Computed values

* (0001) face of ruthenium with 25% of its hcp hollows filled by oxygen in a 2×2 superstructure, surface Ru atom (bonded to O and 9 Ru, and to 2 C of the adsorbate; 0.9 Å below the adsorbate-free surface's top heavy atom) beside the adsorbed product of the step Ru(dmbd)(CO)3 → C9H9O3Ru* + H* (Ru(dmbd)(CO)3 dissociates at a C-H bond of one of the diene's methyls; dmbd = 2,3-dimethylbutadiene), areal coverage of 0.99 per square nanometer: PBEsol ΔSCF on r²SCAN+rVV10 geometries (remark: its lab check passed, but had no case like this; the product may have lower forms) Ru 3d5/2 binding energy (referenced to the Fermi level, calibrated to one measured line) 280.19 eV, Ru 3d5/2 relative binding energy (substrate line set to zero) 0.19 eV
* clean RuAl(110), surface Ru atom (bonded to 6 Al and 4 Ru, and to S of the adsorbate; 0.1 Å above the adsorbate-free surface's top heavy atom) beside reacted MeSH (split into CH3S (on Ru) and H (on Ru)), areal coverage of 1.00 per square nanometer: PBEsol ΔSCF on r²SCAN+rVV10 geometries (remark: its lab check passed, but had no case like this; its calibration, in a metal, may not carry over; other products may be lower) Ru 3d5/2 binding energy (referenced to the Fermi level, calibrated to one measured line) 278.98 eV